1. ZnO, lithium in an interstitial position complexed with sodium substituting for zinc (Liᵢ–Na_Zn), lowest-energy configuration for each charge state: r2SCAN (remark: not checked against measurements) lowest principal value of the force dipole tensor at defect charge q = 0 (positive when it dilates the crystal) 8.1 eV, intermediate principal elastic dipole component, charge 0 (sign convention: positive = expansive) 8.3 eV, largest principal value of the elastic dipole tensor in charge state 0 (positive for lattice expansion) 8.6 eV
2. alpha-Al₂O₃, zinc substituting for aluminum complexed with carbon substituting for aluminum (Zn_Al–C_Al), lowest-energy configuration for each charge state: HSE06 (remark: the supercell may bias an open shell's anisotropy; not checked against measurements) P_min (q = +1, EF at VBM), lowest principal value of the elastic dipole tensor Pij (P > 0 for expansion) 4.3 eV, middle eigenvalue of the elastic dipole tensor, charge state +1, EF at the valence band maximum (positive for lattice expansion) 6.7 eV, elastic dipole tensor, max. principal value (q = +1, EF at VBM, > 0 for expansion) 24.3 eV
3. HfO₂ (Pca2₁, #29), tantalum substituting for hafnium complexed with carbon substituting for oxygen (Ta_Hf–C_O), lowest-energy configuration for each charge state: HSE06 (remark: not checked against measurements) P_min (q = -3, EF at VBM), lowest principal value of the elastic dipole tensor Pij (P > 0 for expansion) 8.0 eV, middle eigenvalue of the elastic dipole tensor, charge state -3, EF at the valence band maximum (positive for lattice expansion) 11.7 eV, elastic dipole tensor, max. principal value (q = -3, EF at VBM, > 0 for expansion) 24.2 eV
4. cubic Y2O3 (Ia-3), Ca on Y's site next to Ge on Y's site, in its lowest form at each charge: HSE06 (remark: the supercell may bias an open shell's anisotropy; not checked against measurements) P_min (q = +1, EF at VBM), lowest principal value of the elastic dipole tensor Pij (P > 0 for expansion) -7.2 eV, middle eigenvalue of the elastic dipole tensor, charge state +1, EF at the valence band maximum (positive for lattice expansion) -5.9 eV, elastic dipole tensor, max. principal value (q = +1, EF at VBM, > 0 for expansion) -2.4 eV
5. GaAs, vacant gallium site complexed with nitrogen substituting for arsenic (Va_Ga–N_As), lowest-energy configuration for each charge state: HSE06 P_min (q = -3, EF at VBM), lowest principal value of the elastic dipole tensor Pij (P > 0 for expansion) -16.9 eV, middle eigenvalue of the elastic dipole tensor, charge state -3, EF at the valence band maximum (positive for lattice expansion) -16.9 eV, elastic dipole tensor, max. principal value (q = -3, EF at VBM, > 0 for expansion) -8.5 eV
6. 3C-SiC (F-43m), vacancy of Si next to interstitial H, in its lowest form at each charge: r2SCAN (remark: the spin is unsure; not checked against measurements) P_min (q = -1, EF at VBM), lowest principal value of the elastic dipole tensor Pij (P > 0 for expansion) 3.2 eV, middle eigenvalue of the elastic dipole tensor, charge state -1, EF at the valence band maximum (positive for lattice expansion) 3.2 eV, elastic dipole tensor, max. principal value (q = -1, EF at VBM, > 0 for expansion) 6.5 eV
7. α-quartz SiO2 (P3221), Al on Si's site next to Al on Si's site, in its lowest form at each charge: r2SCAN (remark: not checked against measurements) lowest principal value of the force dipole tensor at defect charge q = 0 (positive when it dilates the crystal) -7.9 eV, intermediate principal elastic dipole component, charge 0 (sign convention: positive = expansive) 9.8 eV, largest principal value of the elastic dipole tensor in charge state 0 (positive for lattice expansion) 12.6 eV
8. C (Fd-3m, #227), substitutional nitrogen impurity complexed with a substitutional aluminum impurity (N_C–Al_C), lowest-energy configuration for each charge state: HSE06 lowest principal value of the force dipole tensor at defect charge q = 0 (positive when it dilates the crystal) 25.1 eV, intermediate principal elastic dipole component, charge 0 (sign convention: positive = expansive) 28.1 eV, largest principal value of the elastic dipole tensor in charge state 0 (positive for lattice expansion) 28.1 eV
9. AlN, zirconium substituting for aluminum complexed with oxygen substituting for nitrogen (Zr_Al–O_N), lowest-energy configuration for each charge state: r2SCAN (remark: not checked against measurements) P_min (q = -1, EF at VBM), lowest principal value of the elastic dipole tensor Pij (P > 0 for expansion) 9.4 eV, middle eigenvalue of the elastic dipole tensor, charge state -1, EF at the valence band maximum (positive for lattice expansion) 22.0 eV, elastic dipole tensor, max. principal value (q = -1, EF at VBM, > 0 for expansion) 23.2 eV
10. rutile SnO₂, scandium substituting for tin (Sc_Sn), lowest-energy configuration for each charge state: HSE06 (remark: the supercell may bias an open shell's anisotropy; not checked against measurements) P_min (q = +1, EF at VBM), lowest principal value of the elastic dipole tensor Pij (P > 0 for expansion) -2.7 eV, middle eigenvalue of the elastic dipole tensor, charge state +1, EF at the valence band maximum (positive for lattice expansion) 6.1 eV, elastic dipole tensor, max. principal value (q = +1, EF at VBM, > 0 for expansion) 13.5 eV
11. rutile GeO2 (P42/mnm), Sb on Ge's site, in its lowest form at each charge: DD-r²SCAN (remark: not checked against measurements) P_min (q = +1, EF at VBM), lowest principal value of the elastic dipole tensor Pij (P > 0 for expansion) 9.2 eV, middle eigenvalue of the elastic dipole tensor, charge state +1, EF at the valence band maximum (positive for lattice expansion) 10.8 eV, elastic dipole tensor, max. principal value (q = +1, EF at VBM, > 0 for expansion) 15.0 eV
12. ZrHfO₄ (Pc, #7), titanium substituting for hafnium complexed with fluorine substituting for oxygen (Ti_Hf–F_O), ordered phase of the alloy, minimum-energy defect configuration at each q: r2SCAN (remark: not checked against measurements) P_min (q = +1, EF at VBM), lowest principal value of the elastic dipole tensor Pij (P > 0 for expansion) -9.7 eV, middle eigenvalue of the elastic dipole tensor, charge state +1, EF at the valence band maximum (positive for lattice expansion) -4.6 eV, elastic dipole tensor, max. principal value (q = +1, EF at VBM, > 0 for expansion) -0.6 eV